At the r2SCAN meta-GGA level, monoclinic NiRu3As6P2 (space group P2/m, no. 10) shows a real relative permittivity (n² − k²) at 633 nm of 19 and an imaginary part of the relative permittivity at 633 nm of 13. At the r2SCAN+rVV10 level, monoclinic Ca2PbCdCl8 (space group P2/m, no. 10) shows an electron m* (∥ b) of 1.2 m_0, an effective mass m_n* for electrons 5° away from [10−1] of 1.5 m_0 and an effective mass m_n* for electrons 7° away from [101] of 3.4 m_0. According to r2SCAN+U, orthorhombic ZnMnO2 (space group Pna2_1, no. 33) has a closest Zn–O contact distance of 1.97 Å and a closest Mn–O contact distance of 2.05 Å. According to HSE06 hybrid DFT, rhombohedral CsTl2VCl6 (space group R-3, no. 148) has a theoretical minimum direct band gap of 2.93 eV and a theoretical electronic band gap E_g with SOC included of 2.84 eV. According to r2SCAN meta-GGA, cubic MgAuZn4 (space group F-43m, no. 216) (remark: metallic, and in good metals electrons carry most of the heat) has a bulk modulus divided by modulus of rigidity of 3.73, a longitudinal acoustic velocity of 3.89 km/s, a transverse sound velocity of 1.73 km/s, a v_m of 1.95 km/s, a characteristic Debye temperature Θ of 235 K and a minimum phonon thermal conductivity of 0.67 W/m·K. According to r2SCAN+rVV10 shifted to the HSE06 gap, triclinic Cd2CP2O6Cl2·5H2O (space group P-1, no. 2) has a direct absorption onset at α = 1 μm⁻¹ of 6.14 eV, a theoretical absorption onset energy minus bandgap of 0.49 eV, a direct absorption onset at α = 10 μm⁻¹ of 7.02 eV, a direct-transition absorption coefficient α(589 nm) of 0.00 per μm and an ideal PCE at 0.5 μm absorber thickness (direct transitions only) of 0.0 %. At the r2SCAN meta-GGA level, MgAg2Ga8 (space group C2/m) shows a ρλ along the worst axis of 19.7 ×10⁻¹⁶ Ω m². At the r2SCAN meta-GGA level, Y6GeAs5 (space group C2/m) shows an average Bader volume of Y of 15.8 Å3, an average Bader volume of Ge of 34.4 Å3 and an average Bader volume of As of 33.7 Å3. At the r2SCAN meta-GGA level, tetragonal YV2Ga4 (space group I4/mmm, no. 139) shows a magnetization M of 0.00 μB/atom. At the r2SCAN meta-GGA level, tetragonal Ca2MgPd4Si3 (space group P-4m2, no. 115) shows a closest Pd–Si contact distance of 2.38 Å, a closest Mg–Pd contact distance of 2.56 Å and a closest Ca–Pd contact distance of 3.19 Å. According to HSE06 hybrid DFT, rhombohedral Na4Sc3NpSe8 (space group R-3m, no. 166) has a theoretical electronic band gap of 1.66 eV. According to r2SCAN meta-GGA, monoclinic Ta12MoO33 (space group C2, no. 5) has an electron m* (∥ b) of 0.47 m_0, an effective electron mass at 6° to the ab-plane normal of 1.2 m_0 and an electron effective mass m_e* at 6° from a of 2.5 m_0. At the r2SCAN meta-GGA level, tetragonal LiUN2 (space group I4_1/amd, no. 141) shows an unsigned on-site spin magnetic moment (U, w/ SOC) of 0.86 μ_B. According to r2SCAN meta-GGA, monoclinic ScAu (space group P2_1/m, no. 11) has an average net Bader charge per Sc atom of 1.65 e and an average net Bader charge per Au atom of -1.65 e. According to r2SCAN+U+rVV10, CrF3·9H2O (space group R3) has a bandgap pressure coefficient α_P of 56.8 meV/GPa, a theoretical dE_g/d ln V of -1.89 eV, a theoretical logarithmic volume derivative of the minimum direct bandgap of -1.96 eV, a logarithmic derivative of the magnetic moment with respect to volume of -0.04 and a hydrostatic bulk modulus of 33.2 GPa. According to r2SCAN meta-GGA, Ni2Rh3Cu (space group C2/c) has a ρλ along the worst axis of 13.0 ×10⁻¹⁶ Ω m² and a degree of spin polarization of the current of 1 %.